DFT results

r2SCAN+rVV10 run on Sc-doped wurtzite AlN with Sc on 50% of cation sites, (0001) film, in-plane biaxial strain +2%, a single quasi-random Al24Sc24N48 configuration (remark: this method missed its lab check) finished: optical permittivity perpendicular to c = 5.45, optical permittivity along c = 6.00
DFT (LDA) run on (Ca, Si)-codoped w-AlN with Ca on 8.33% and Si on 8.33% of cation sites, cell and ions relaxed to zero stress, single Al40Ca4Si4N48 SQS cell (remark: the same calculation in r2SCAN+rVV10 missed its lab check) finished: optical permittivity perpendicular to c = 4.65, optical permittivity along c = 4.84
DFT (LDA) run on w-AlN with 18.8% Hf and 6.25% compensating vacancies on the cation sublattice, cell and ions relaxed to zero stress, single Al36Hf9N48 SQS cell (remark: the same calculation in r2SCAN+rVV10 missed its lab check) finished: optical permittivity perpendicular to c = 5.16, optical permittivity along c = 5.48
DFT-r2SCAN run on (Mg, Hf)-codoped w-Al0.75Sc0.25N with Mg on 4.17% and Hf on 4.17% of cation sites, cell and ions relaxed to zero stress, single Al32Sc12Hf2Mg2N48 SQS cell (remark: the same calculation in r2SCAN+rVV10 missed its lab check) finished: optical permittivity perpendicular to c = 4.90, optical permittivity along c = 5.13
DFT (LDA) run on wurtzite GaN with Sc on 16.7% of the cation sites, (0001) film at +2% biaxial strain, one quasi-random Ga40Sc8N48 cell (remark: the same calculation in r2SCAN+rVV10 missed its lab check) finished: optical permittivity perpendicular to c = 6.06, optical permittivity along c = 6.16
r2SCAN+rVV10 run on wurtzite GaN with Ca on 12.5% of the cation sites and Zr on 12.5% of the cation sites, stress-free, one quasi-random Ga36Ca6Zr6N48 cell (remark: this method missed its lab check) finished: optical permittivity perpendicular to c = 5.85, optical permittivity along c = 6.01
DFT-PBEsol run on Be/O co-substituted wurtzite GaN (8.33% of cation sites Be, 8.33% of anion sites O), cell and ions relaxed to zero stress, single Ga44Be4N44O4 SQS cell (remark: the same calculation in r2SCAN+rVV10 missed its lab check) finished: optical permittivity perpendicular to c = 5.63, optical permittivity along c = 5.80
DFT-r2SCAN run on Er-doped wurtzite GaN with Er on 16.7% of cation sites, cell and ions relaxed to zero stress, single Ga40Er8N48 SQS cell (remark: the same calculation in r2SCAN+rVV10 missed its lab check) finished: optical permittivity perpendicular to c = 5.71, optical permittivity along c = 5.83
DFT-r2SCAN run on Be-doped wurtzite ZnO with Be on 8.33% of cation sites, (0001) film, in-plane biaxial strain -3%, a single quasi-random Zn44Be4O48 configuration (remark: the same calculation in r2SCAN+rVV10 missed its lab check) finished: optical permittivity perpendicular to c = 4.10, optical permittivity along c = 4.33
r2SCAN+rVV10 run on (Mg, Hf)-codoped w-Al0.75Sc0.25N with Mg on 2.08% and Hf on 2.08% of cation sites, cell and ions relaxed to zero stress, single Al34Sc12HfMgN48 SQS cell (remark: this method missed its lab check) finished: optical permittivity perpendicular to c = 4.85, optical permittivity along c = 5.07
DFT (LDA) run on (Li, Sc)-codoped w-ZnO with Li on 25% and Sc on 25% of cation sites, cell and ions relaxed to zero stress, single Zn24Li12Sc12O48 SQS cell (remark: the same calculation in r2SCAN+rVV10 missed its lab check) finished: optical permittivity perpendicular to c = 4.11, optical permittivity along c = 4.22
DFT (LDA) run on wurtzite AlN with La on 33.3% of the cation sites, (0001) film at -1% biaxial strain, one quasi-random Al32La16N48 cell (remark: the same calculation in r2SCAN+rVV10 missed its lab check) finished: optical permittivity perpendicular to c = 6.69, optical permittivity along c = 6.65